DFT results

rhombohedral ZnInGaO4 (R3m, rhombohedral), As_Zn defect, ordered structure, +1 charge state, defect concentration 1×10²⁰ cm⁻³, electron-phonon scattering neglected | r²SCAN + T-matrix and Boltzmann transport (remark: this method missed its lab check on dopants that give free carriers; the real, disordered material conducts heat much less well) | average mass-only phonon-defect scattering rate at 0.5 THz 0.00011 ns⁻¹ | average mass-only phonon-defect scattering rate at 1 THz 0.0019 ns⁻¹ | average mass-only phonon-defect scattering rate at 1.5 THz 0.012 ns⁻¹ | average mass-only phonon-defect scattering rate at 2 THz 0.053 ns⁻¹ | average mass-only phonon-defect scattering rate at 3 THz 0.85 ns⁻¹ | average mass-only phonon-defect scattering rate at 4 THz 3.0 ns⁻¹
monoclinic ZrO2, In_Zr defect, charge state -1, free-carrier scattering neglected, defect concentration 1 × 10²⁰ cm⁻³, directionally averaged | PBEsol (partly with r²SCAN force constants) + T-matrix and Boltzmann transport (remark: the same calculation in r2SCAN missed its lab check on dopants that give free carriers; the defect's scattering is probably a little low; the host's anharmonic force constants fit less well than usual) | drop in κ_lat at room temperature 6.4 % | increase in inverse thermal conductivity at room temperature 6.4 m K/kW
an extra O atom in amorphous Ta50N32O18, mean over cells, without zero-point energy | RPBE on rescaled r²SCAN geometries (remark: not checked against measurements; a learned potential made the glass) | ΔE_sol per atom from triplet O2(g) at the lowest-energy site -3.51 eV
amorphous In-Ga-O with In:Ga = 2:1, O atom (bonded to 3 In and 1 Ga; 3.92 Å from the defect) at an O vacancy (charge +2; the missing O was bonded to 3 In and 1 Ga; nearest metals In at 2.1 Å, Ga at 2.1 Å, In at 2.4 Å, In at 2.7 Å and Ga at 3.1 Å) | DFT-r2SCAN (remark: such values missed their lab check; a learned potential made the glass) | ¹⁷O NMR quadrupolar coupling parameter C_Q -1.31 MHz | EFG asymmetry parameter η 0.42
hydrogenated amorphous silicon carbonitride (SiCN:H) with 21% H (modelled as Si46N32C26H28), one CH4 molecule | transition-state theory on rev-vdW-DF2 on r²SCAN+rVV10 geometries (remark: not checked against measurements; the glass is a bond-switching model; for the intact gas, which may also react with the glass; uncertain by an order of magnitude or more; a real film may be far more permeable) | median log10 gas permeability over 5 cells (mol·m⁻¹·s⁻¹·Pa⁻¹, dilute limit, 25 °C) -69.6 | median log10 gas permeability over 5 cells (mol·m⁻¹·s⁻¹·Pa⁻¹, dilute limit, 200 °C) -49.7 | median log10 gas permeability over 5 cells (mol·m⁻¹·s⁻¹·Pa⁻¹, dilute limit, 400 °C) -39.6
amorphous In-Ga-Zn oxide (In:Ga:Zn = 1:1:4), O atom (bonded to 1 Ga and 3 Zn; 3.12 Å from the defect) at an O vacancy holding one H (charge +1; as H on metal; the missing O was bonded to 1 Ga and 3 Zn; nearest metals Ga at 1.7 Å, Zn at 1.9 Å, Zn at 2.5 Å, Zn at 2.6 Å and Zn at 3.2 Å) | HSE06 on r²SCAN geometries (remark: such values missed their lab check; a learned potential made the glass; includes a lasting rearrangement of the glass) | ¹⁷O NMR quadrupolar coupling parameter C_Q 3.36 MHz
wurtzite ZnO with a proton bonded to O at its 180° (10-10) domain wall, IDB* (zigzag) domain wall, total defect charge q = +1, one per 101 Å² of wall area, no bowing or kinks during wall motion | LDA on r²SCAN+rVV10 geometries (remark: not checked against measurements; the defect partly reverses its neighbours; uncorrected for its images' field, which can attract the wall) | E_a for the wall step through the defect, easier direction 0.899 eV | ΔE‡ of the domain-wall step through the defect, harder direction 1.358 eV | highest overall energy barrier for domain-wall motion past the defect in the easier direction 1.999 eV | maximum cumulative energy rise as the domain wall passes the defect, harder direction 2.005 eV
Mo(321) slab with a NO adsorbate layer, simulation cell of 1.11 nm² in the surface plane | rev-vdW-DF2 | eΦ at an adsorbate coverage of 16.2 per nm² 6.61 eV | mean atoms-in-molecules (Bader) net charge per adsorbate at 16.2 per square nanometre -0.71 e
clean Ru(10-10), reaction MoO2Cl2 → MoO2Cl* + Cl*, 0.92 nm² slab cell, gas phase at 10 Pa | transition-state theory on optB88-vdW//r²SCAN+rVV10 (remark: r2SCAN+rVV10 missed its lab check on sticking probabilities; its electronic state is in doubt; no saddle was found; r2SCAN+rVV10's magnetism here may be an artefact; the path is probably at a poor site) | log10 of the forward rate per site in s⁻¹ at 250 °C, ignoring the reverse reaction 4.2
α-cristobalite SiO2(101) slab terminated by 4.9 single Si–OH groups per nm² of surface, etch step (*O)3SiF + CH3F(g) → (*O)2SiF2 + *OCH3 (CH3F breaking the Si-O back bond), periodic slab with a lateral area of 1.63 nm² | r²SCAN+rVV10 | Si-F distance at the transition state (a bond that the reaction forms) 1.71 Å | O-C distance at the transition state (a bond that the reaction forms) 2.19 Å | fluorine–carbon separation in the transition state for the bond that breaks 2.09 Å | silicon–oxygen separation in the transition state for the bond that breaks 1.74 Å | ν_imag(TS) (lower bound) 455 cm-1
polar orthorhombic (Pca21) ZrO2 with Ti on 6.25% of the cation sites, (111) film at +3% biaxial strain, one quasi-random Zr30Ti2O64 cell, uniform polarization reversal through the tetragonal structure | r²SCAN+rVV10 (remark: the polar phase is strongly distorted) | volume per cation site at the transition state 34.59 Å3 | calculated E_gap (at the transition state) 3.43 eV
5-layer stack of InSe in AbbA BccB AbbA BccB AbbA stacking, site letters run upward through the stack, cations lowercase and anions uppercase | r²SCAN+rVV10 | lattice constant (fixed at the monolayer value) 4.005 Å
metal-insulator-metal stack (amorphous HfO2, Ti3AlC(001) electrodes), O atom (bonded to 3 Hf at 2.06 to 2.07 Å; 2.4 Å from the defect's centre; 3.9 Å into the amorphous HfO2 from the electrode's outer plane) at an O vacancy (1.8 Å into the amorphous HfO2 from the electrode's outer plane) in a stack | PBEsol ΔSCF on r²SCAN geometries (remark: atoms' shifts narrowly missed their lab check; one small model of the interface; the stack's own moments are left out) | O 1s CLS vs. the same atom with the defect absent -0.06 eV | initial-state component of the O 1s CLS vs. the same atom in the defect-free cell 0.12 eV | final-state (screening) contribution to the O 1s binding energy shift relative to the same atom in the defect-free structure -0.18 eV
gamma′-Ni3Al (Pm-3m, cubic) | rev-vdW-DF2 | highest phonon wavenumber, LO-TO splitting not included 342 cm-1 | phonon zero-point energy 0.041 eV/atom | lattice vibrational entropy at T = 298 K per mol of formula units 105.6 J/(mol K)
NiSi(010) (clean surface, Pnma indexing, b = shortest axis), surface Ni atom (bonded to 4 Si, and to Br of the adsorbate; 0.2 Å above the adsorbate-free surface's top heavy atom) beside intact adsorbed HBr, 0.89 nm⁻² coverage | r²SCAN ΔSCF on r²SCAN+rVV10 geometries (remark: its lab check passed, but had no case like this; the thin slab distorts; the surface is metastable, as it has a lower form; its calibration, in a metal, may not carry over; at best metastable, as a reacted form is lower) | Fermi-referenced Ni 2p3/2 XPS binding energy calibrated to a single measured peak 852.88 eV
an N vacancy near the interface of SiO2 on Si3N4, 1.1 Å into the amorphous Si3N4 from interface 2, at a site bonded to 3 Si, Fermi level at the VBM of amorphous Si3N4, against N2 molecules | DFT-HSE06 (remark: one site in one model; the defect moves or rebonds away from this site; not checked against measurements) | defect formation energy in charge state +1 0.83 eV | defect formation energy in charge state 0 3.12 eV | defect formation energy in charge state -1 5.80 eV
Cl/InP(110) with 16.3 Cl atoms nm⁻² adsorbed on the originally clean surface, lateral cell area of 1.47 nm² | r²SCAN+rVV10 (remark: a rebuilt layer, which a real surface needn't reach; from a provisional projection) | average Cl–P ICOHP of added Cl bonded to 1 P -6.52 eV | ICOBI_avg (Cl–P) for added Cl with 1 Cl–P bonds 0.92
diamond cubic Si (Fd-3m), interstitial C, charge +1, C2v symmetry, local vibrational mode: the 2nd highest of 2 | DFT-r2SCAN | harmonic frequency 856 cm-1 | harmonic frequency calculated in the 64-atom host supercell 864 cm-1 | harmonic LVM frequency (defect carbon as ¹³C instead of ¹²C) 829 cm-1
bare GaN(10-10), surface Ga atom (bonded to 3 N, and to O of the adsorbate; level with the adsorbate-free surface's top heavy atom; Ga-N 1.90 to 1.93 Å, Ga-adsorbate O 1.87 Å) beside reacted acetylacetone (enol) (split into C5H7O2 (on Ga) and H (on N)), coverage 1.01 per nm² | HSE06 ΔSCF on r²SCAN+rVV10 geometries (remark: its lab check passed, but had no case like this; its calibration, in a metal, may not carry over; other products may be lower) | Ga 2p3/2 BE (vs. E_vac of the adsorbate-free surface, one-point calibration to experiment) 1122.25 eV
bare Ir(111), O atom (bonded to Mo, and to Ir of the surface) of intact adsorbed MoOCl4, coverage 0.98 per nm² | r²SCAN on r²SCAN+rVV10 geometries (remark: partly dissociated, with a bond stretched by over 18%; at best metastable, as a reacted form is lower) | ground-state Bader charge of O -0.79 e | Bader charge on core-ionised O, counting the hole's positive charge -0.61 e | core-hole-induced increase in the adsorbate's Bader electron count (overestimates CT) 0.90
electron-impact ion-pair formation from gas-phase MoOBr2 giving MoBr2⁺ and O⁻ | PBE0-D3(BJ)//ωB97X-D3(BJ) (remark: not checked against measurements) | thermochemical threshold at 0 K 13.47 eV
clean Cu(111), Cl atom (bonded to 3 Cu of the surface; one of 2 alike) of reacted InCl3 (split into ClIn (on Cu) and 2 × Cl (on Cu)), 1.14 nm⁻² coverage | RPBE ΔSCF on r²SCAN+rVV10 geometries (remark: not checked against measurements; other products may be lower) | ΔE_B(Cl 2p3/2) relative to In-bonded Cl in InCl3 gas with the surface's pre-adsorption work function added -2.89 eV
MoH2* → MoH* + H* on the Si-terminated Mo5Si3(110) surface | r²SCAN+rVV10//rev-vdW-DF2 (remark: this method puts whole depositions too far uphill) | reaction energy at infinite separation of the adsorbed species -0.09 eV
aqueous acid attack by H3O⁺ on cluster-modeled GaP (Ga(OH)2(H2O)-PH2) with hydrolytic Ga-P bond rupture, 2 more waters included explicitly, 1 mol dm⁻³ etchant, proceeds by hydrolysis | ωB97M-V/SMD//B3LYP-D4 (remark: this method missed its lab check; the vibrations don't confirm a saddle; includes the metal's uptake of water; the metal may hold too few waters) | electronic energy of the gallium–phosphorus bond cleavage transition state (TS2) referenced to the infinitely separated reactants -60.0 kJ mol⁻¹
defective WZ Al0.75Sc0.25N ([V_cation] = 2.08% of cation sites, [V_N] = 2.08% of N sites, mutually compensating), fully relaxed Al35Sc12N47 supercell, one special quasi-random structure | r²SCAN+rVV10 (remark: this method missed its lab check) | ε_∞,⊥ 4.83 | optical dielectric constant along the c-axis 5.11
the asymmetric 78° grain boundary (1 -2 4)/(-1 0 1) in FeB-type TiSi | LAK + Landauer transport (remark: the same calculation in r2SCAN missed its lab check on pure metals' clean boundaries; a lower structure may exist) | resistance-area product 7.09 fΩ m² | mean reflection coefficient for electrons arriving from the (1 -2 4) grain 63.0 % | mean reflection coefficient for electrons arriving from the (-1 0 1) grain 61.8 % | ballistic Landauer conductance per unit area 0.08806 ×10¹⁵ S/m²
an isolated pair of neutral V and Ni atoms, lowest electronic state found, positive if the Ni end is positive | scalar-relativistic r²SCAN | dipole moment μ at an interatomic distance of 0.2 Å 1.67 D | dipole moment μ at an interatomic distance of 0.25 Å 0.15 D | dipole moment μ at an interatomic distance of 0.3 Å 0.10 D | dipole moment μ at an interatomic distance of 0.35 Å -1.15 D | dipole moment μ at an interatomic distance of 0.4 Å -2.57 D | dipole moment μ at an interatomic distance of 0.45 Å -2.77 D
free pair of neutral silicon and iron atoms, lowest state found, positive when the dipole vector (− to +) points toward Fe | scalar-relativistic r²SCAN | dipole moment μ at an interatomic distance of 1.8 Å 1.45 D | dipole moment μ at an interatomic distance of 2 Å 1.76 D
(0001) face of beta-Si3N4 carrying 6.0 silicon-hydrogen bonds and 6.0 NH groups per square nanometre, reaction Si-H* + HfCl4 → Si-Cl* + HfHCl3, lateral cell area: 1.50 nm² | r²SCAN+rVV10 | d_TS(Si–Cl) of the bond formed in the reaction 2.53 Å | d_TS(Hf–H) of the bond formed in the reaction 1.96 Å | Si–H separation at the saddle point for the bond that breaks 1.62 Å | Hf–Cl separation at the saddle point for the bond that breaks 2.61 Å | lower bound on the magnitude of the imaginary vibrational frequency at the transition state 105 cm-1 | zero-point correction to the activation energy measured from the separated reactants 0.03 eV
SiBrI* → SiI* + Br* on the Si-terminated NbSi2(10-12) surface | harmonic transition-state theory on RPBE//rev-vdW-DF2 | log10 of the forward rate constant in s⁻¹ at 200 °C 10.2 | log10 of the forward rate constant in s⁻¹ at 300 °C 10.6 | log10 of the forward rate constant in s⁻¹ at 400 °C 10.8
the aqueous cleavage of the Si-O bond of Si(NHSiH3)(OSiH3)(OH)-OSiH3 (a cluster model of silicon oxynitride) by HF, 3 further explicit waters, etchant at 1 mol/L, associative path | ωB97M-V/SMD//B3LYP-D4 (remark: this method missed its lab check) | free energy of the pre-reaction complex with respect to the isolated reactants at 25 °C 31.6 kJ mol⁻¹ | activation free energy from the separated reactants to the first transition state (Si–F bond formation) at 25 °C 55.3 kJ mol⁻¹ | ΔG of the first intermediate (adduct) vs. separated reactants at 25 °C 48.8 kJ mol⁻¹ | ΔG(separated reactants → adduct Int2) at 25 °C 41.4 kJ mol⁻¹ | Gibbs free energy of the third intermediate (adduct) relative to the separated reactants at 25 °C 41.7 kJ mol⁻¹ | relative free energy of the product complex (PC) at 25 °C, with the sum of the isolated reactants set to zero 17.2 kJ mol⁻¹
a-TiO2 with an OH site density of 4.1 sites/nm², H2 adsorbed on a full inhibitor layer of acetylacetone (enol) (bound by Hacac + OH* → C5H7O2* + H2O; 2.0 per nm²), lateral cell area: 1.46 nm² | transition-state theory on rev-vdW-DF2//r²SCAN+rVV10 (remark: r2SCAN+rVV10 missed its lab check on layers' densities and losses; one patch of a glass that a learned potential made) | log10 of the rate constant for non-dissociative desorption in s⁻¹ at 450 °C 13.1